formula & system & functional & remark & result \\
\hline
CH$_{2}$C(O)CHC(CH)O* dissociation into CH$_{2}$C(O)CHCO* and CH* on Pt(111) & - & r2SCAN+rVV10//rev-vdW-DF2 & not checked against measurements & reaction energy at infinite separation of the adsorbed species -0.83 eV \\
C in-diffusion at Si-terminated ZrSi$_{2}$(021) & axes c < a < b, 1.6 C atoms/nm², from its most stable site on the surface to that up to 2.58 Å deep & rev-vdW-DF2 & not checked against measurements & E$_{a}$ (overall, without ZPE) 1.68 eV; change in the energy barrier on including zero-point energy -0.03 eV; pre-exponential factor at 300 °C 7.1e+12 s⁻¹ \\